First-principles data

amorphous SiBCN with 8 at.% H (Si28B24N54C8H10 model), one HF molecule, energetically preferred site in one glass model, centered 2.51 Å from the nearest atom of the unperturbed network, closest approach H–N at 1.53 Å, guest at rest | r2SCAN+rVV10 (remark: the glass is a bond-switching model; for the intact gas, which may also react with the glass) | harmonic vibrational frequency of the guest's highest mode with the glass atoms frozen 2430 cm^-1 | 2nd largest harmonic wavenumber of the guest species with the host immobilized 1070 cm^-1 | ω_harm of the guest (3rd highest mode, fixed host) 1030 cm^-1 | 4th highest harmonic frequency of the guest (host atoms fixed) 270 cm^-1 | 5th highest harmonic frequency of the guest (host atoms fixed) 70 cm^-1 | 6th highest harmonic frequency of the guest (host atoms fixed) 50 cm^-1
non-crystalline ZrO2, one H2 molecule, energetically preferred site in one glass model, centered 2.37 Å from the nearest atom of the unperturbed network, closest approach H–O at 2.31 Å, guest at rest | r2SCAN+rVV10 (remark: a learned potential made the glass; for the intact gas, which may also react with the glass) | harmonic vibrational frequency of the guest's highest mode with the glass atoms frozen 4220 cm^-1 | 2nd largest harmonic wavenumber of the guest species with the host immobilized 770 cm^-1 | ω_harm of the guest (3rd highest mode, fixed host) 640 cm^-1 | 4th highest harmonic frequency of the guest (host atoms fixed) 560 cm^-1 | 5th highest harmonic frequency of the guest (host atoms fixed) 470 cm^-1 | 6th highest harmonic frequency of the guest (host atoms fixed) 340 cm^-1
amorphous SiOCN with 11 at.% H (Si40O40N18C10H14 model), one triplet O2 molecule, at one cell's bottleneck, in a ring of 10 Si, 4 C and 6 O atoms, centred 1.34 Å from the nearest atom of the undisturbed glass, closest contact O to H 2.14 Å, at the transition state | r2SCAN+rVV10 (remark: the glass is a bond-switching model; the search can miss sites where the gas takes an electron or reacts; the barrier is only a lower bound for its path) | harmonic vibrational frequency of the guest's highest mode with the glass atoms frozen 1610 cm^-1 | 2nd largest harmonic wavenumber of the guest species with the host immobilized 230 cm^-1 | ω_harm of the guest (3rd highest mode, fixed host) 190 cm^-1 | 4th highest harmonic frequency of the guest (host atoms fixed) 150 cm^-1 | 5th highest harmonic frequency of the guest (host atoms fixed) 140 cm^-1
amorphous Si30B8O72 (borosilicate glass, 4 B : 15 Si), one Ar atom, energetically preferred site in one glass model, centered 3.57 Å from the nearest atom of the unperturbed network, closest approach Ar–O at 3.58 Å, guest at rest | r2SCAN+rVV10 (remark: the glass is a bond-switching model) | harmonic vibrational frequency of the guest's highest mode with the glass atoms frozen 40 cm^-1 | 2nd largest harmonic wavenumber of the guest species with the host immobilized 20 cm^-1
hydrogenated amorphous silicon carbide (a-SiC:H, 42 at.% H, Si40C44H60 cell), one He atom, energetically preferred site in one glass model, centered 2.31 Å from the nearest atom of the unperturbed network, closest approach He–H at 2.35 Å, guest at rest | r2SCAN+rVV10 (remark: the glass is a bond-switching model) | harmonic vibrational frequency of the guest's highest mode with the glass atoms frozen 190 cm^-1 | 2nd largest harmonic wavenumber of the guest species with the host immobilized 130 cm^-1
low-density non-crystalline SiO2, one NH3 molecule, at the top of the barrier in one periodic cell's bottleneck, closest contact 2.28 Å between H of the gas and O of the glass, opening centred 2.79 Å from the nearest atom of the undisturbed structure | r2SCAN+rVV10 (remark: the glass is a bond-switching model; what the saddle joins is unconfirmed; the top is approximate, as no saddle converged) | harmonic vibrational frequency of the guest's highest mode with the glass atoms frozen 3590 cm^-1 | 2nd largest harmonic wavenumber of the guest species with the host immobilized 3590 cm^-1 | ω_harm of the guest (3rd highest mode, fixed host) 3460 cm^-1 | 4th highest harmonic frequency of the guest (host atoms fixed) 1650 cm^-1 | 5th highest harmonic frequency of the guest (host atoms fixed) 1640 cm^-1 | 6th highest harmonic frequency of the guest (host atoms fixed) 1050 cm^-1
non-crystalline Ta2O5, one He atom, transition state at a single cell's bottleneck: centre to nearest atom of the empty glass 1.8 Å, ring composition 5 Ta and 5 O, shortest guest–glass separation He···O 2.06 Å | r2SCAN+rVV10 (remark: a learned potential made the glass; the barrier is only a lower bound for its path) | harmonic vibrational frequency of the guest's highest mode with the glass atoms frozen 760 cm^-1 | 2nd largest harmonic wavenumber of the guest species with the host immobilized 440 cm^-1
organosilicate glass (SiCOH) with 25% of its bridges as Si-CH2-Si (Si32C16O48H32 model), one Kr atom, energetically preferred site in one glass model, centered 2.96 Å from the nearest atom of the unperturbed network, closest approach Kr–H at 3.00 Å, guest at rest | r2SCAN+rVV10 (remark: the glass is a bond-switching model) | harmonic vibrational frequency of the guest's highest mode with the glass atoms frozen 40 cm^-1 | 2nd largest harmonic wavenumber of the guest species with the host immobilized 30 cm^-1